First-principles data

When the gas-phase reaction Ir(MeCp)(chd) → Ir(chd) + MeCp (chd: 1,3-cyclohexadiene) is calculated with r2SCAN+rVV10//PBE0-D3(BJ) (remark: not checked against measurements), the Δ_rH(298 K) is 492.0 kJ mol⁻¹. When Sn_2 cluster on the clean AlN(101̄0) surface (most stable cluster geometry obtained, surface reaction not included) is calculated with rev-vdW-DF2 (remark: the same calculation in r2SCAN+rVV10 missed its lab check; the program warned about an electronic state), the energy released per atom on forming the adsorbed cluster from free gas-phase atoms (positive if exothermic) is 3.08 eV. We ran r2SCAN+rVV10 on a single Cu adatom on Nb(110) and found that its d_min(adatom–Nb) at the saddle point of the lowest-energy hopping path is 2.52 Å, its saddle-point height over the outermost atom of the clean surface, lowest-energy hopping path is 1.97 Å, its net Bader charge at the saddle point of the lowest-energy hopping path is -0.46 e and its absolute Hirshfeld spin moment of the adatom at the saddle point of the easiest hop is 0.00 μB. We ran PBE0-D3(BJ)/SMD//B3LYP-D4 on the aqueous cleavage of the B-O bond of B(OH)2-OB(OH)2 (a cluster model of B2O3) by HF (3 further explicit waters, etchant at 1 mol/L, associative path) (remark: this method missed its lab check; the change with temperature is unreliable) and found that its log10(k_Eyring/s⁻¹) per bond at 80 °C with 1 mol/L etchant is 3.9. We ran r²SCAN on Cl substituting for Co at the CoAl(110)/Si-terminated 3C-SiC(111) coincidence interface (A = 0.90 nm² per solute, coincidence lattice of 8:11 surface meshes, azimuthal rotation 12.4°, SiC strained by 3.1% and -3.3%) (remark: not checked against measurements; an idealized interface, with no sites tried inside the SiC; may not be fully relaxed; the host has moments that may be an artifact; the interface was relaxed in a higher electronic state; the solute relaxes over 1 Å off that site) and found that its E_seg,min (from a substitutional site in bulk CoAl, negative if bound) is -3.83 eV. When an O vacancy in amorphous InGaZnO4 of low density (4.75 g/cm³) (mean over sites) is calculated with HSE06 (relaxed in HSE06) (remark: a learned potential made the glass; not checked against measurements), the lowest single-hop barrier, charge +2, vacancy moving is 0.68 eV. When aqueous-phase scission of the tin–oxygen bond in Sn(OH)₃-OSn(OH)₃ (a molecular model for SnO₂) by H₃PO₄ (3 additional explicit water molecules, 1 M etchant, pathway in which the metal first binds the incoming group) is calculated with LC-ωPBE-D3(BJ)/SMD//B3LYP-D4 (remark: this method missed its lab check; rough, as its top isn't a saddle; the metal has fewer neighbors than in many solids, so may react far more easily than its film; the metal may hold too few waters; ωB97M-V's barriers on metals are below measured ones; forms with a further bridge, which can be much lower, were left out), the largest free energy barrier at 25 °C measured from the reactants or any preceding minimum is 44.5 kJ mol⁻¹ and the log10(k_Eyring/s⁻¹) per bond at 25 °C with 1 mol/L etchant is 5.0. When the reaction Ni(CO)4* → Ni(CO)3* + CO* on Al/Ni-terminated NiAl(110) precovered with 5.3 CH3 per nm² (0.94 nm² surface supercell) is calculated with harmonic transition-state theory on RPBE//rev-vdW-DF2 (remark: counts from the reactant's rearranged layer; the top may be too high, as its layer is in a higher form than the reactant's; any barrier to entering the layer is left out; may be too fast, as any rise to the separated fragments isn't counted), the decadic logarithm of the reactive sticking coefficient at 300 °C in the absence of blocking by the layer is -19.5. We ran r2SCAN+rVV10 on SiCl₄/Cl-covered GaN(0001), 3 Cl per 4 top Ga (non-dissociative adsorption, θ = 0.95 nm⁻²) (remark: the slab has an unscreened polarization field; a bond of the surface opens) and found that its shortest intermolecular-type (nonbonded) Cl···Cl distance, adsorbed species to surface is 3.58 Å and its maximum adsorption-induced Si–Cl bond length change is 0.003 Å. When Au on Si's site next to interstitial O in diamond cubic Si (space group Fd-3m) (charge +1, Cs symmetry, local vibrational mode: the 2nd highest of 2, mostly of atoms other than the defect's O) is calculated with HSE06 at r2SCAN's lattice, the harmonic frequency calculated in the 64-atom host supercell with one k-point is 608 cm⁻¹. When the aqueous cleavage of the Si-Si bond of Si(OH)3-SiH3 (a cluster model of silicon) by water (helped by H3PO4) (3 further explicit waters, etchant at 1 mol/L, associative path) is calculated with ωB97M-V/SMD//B3LYP-D4 (remark: this method missed its lab check; in ωB97M-V/SMD it lies below a neighboring minimum, so is no barrier from that side), the ΔG‡(TS1) vs. separated reactants (Si–O formation, 25 °C) is 70.4 kJ mol⁻¹. When gaseous H2Se (name: hydrogen selenide) is calculated with ωB97M-V//ωB97X-D3(BJ), the vertical ionisation energy (VIE) is 9.75 eV.